1. Sr(HF)₂(HF₂)F [Pcca]: HSE06 hybrid DFT calculated least direct gap 9.82 eV
2. CsInF₄ [P4/mmm]: HSE06 hybrid DFT calculated least direct gap 7.17 eV